{"formula": "monoclinic ordered NbTe1.25S0.75", "sg": "Cm", "xc": "r2SCAN+rVV10", "ΔHf [eV atom⁻¹]": -0.82}
{"formula": "monoclinic In5GaAs2Sb4", "sg": "Pm", "xc": "DFT (r2SCAN)", "ΔHf [eV atom⁻¹]": -0.05}
{"formula": "Fe3Ni", "sg": "Pm-3n", "xc": "DFT (r2SCAN)", "ΔHf [eV atom⁻¹]": -0.02}
{"formula": "Ba3SrPo4", "sg": "Pm-3m", "xc": "hybrid DFT (HSE06)", "ΔHf [eV atom⁻¹]": -1.79}
{"formula": "rhombohedral ordered In0.75Al0.25Sb0.375As0.625", "sg": "R3m", "xc": "PET-MAD-S 1.6 (machine-learned potential)", "ΔHf [eV atom⁻¹]": -0.33}
{"formula": "tetragonal Ba6MgAg", "sg": "I4/mmm", "xc": "MS-B86bl", "remark": "doubtful: it includes the strain energy of another functional's geometry", "ΔHf [eV atom⁻¹]": -0.04}
{"formula": "monoclinic CaZn3O4", "sg": "Cm", "case": "ordered P1 structure with 46% unlike-atom pairs", "xc": "r2SCAN+rVV10", "remark": "doubtful: it includes the strain energy of another functional's geometry", "ΔHf [eV atom⁻¹]": -2.01}
{"formula": "cubic BiAuF6", "sg": "Fm-3m", "xc": "TM", "remark": "doubtful: it includes the strain energy of another functional's geometry", "ΔHf [eV atom⁻¹]": -1.62}
{"formula": "trigonal RaSr2Cd6As6", "sg": "P-31m", "xc": "MS0", "ΔHf [eV atom⁻¹]": -0.64}
{"formula": "rhombohedral SbP3", "sg": "R3", "xc": "DFT (r2SCAN)", "ΔHf [eV atom⁻¹]": 0.10}
{"formula": "orthorhombic Ti3Ir2NiIn2Si", "sg": "Ama2", "xc": "DFT (r2SCAN)", "ΔHf [eV atom⁻¹]": -0.64}
{"formula": "trigonal CrSn4C5", "sg": "P3m1", "xc": "PET-OMat-S (machine-learned potential)", "ΔHf [eV atom⁻¹]": 0.78}